First-principles data

Task: estimate the HISS result for BaGa₂Se₂Te₂ (No. 66).
Answer: bulk modulus 27 GPa

Task: estimate the DFT-PBEsol result for Y₆Pt₃Al₂Ga (No. 5).
Answer: bulk modulus 84 GPa

Task: estimate the PET-MAD-S 1.6 (machine-learned potential) result for Ca₂AuO₂Br (No. 166).
Answer: bulk modulus 62 GPa

Task: estimate the PET-OMAD-S (machine-learned potential) result for TiWGeSi3 (P4mm).
Answer: bulk modulus 163 GPa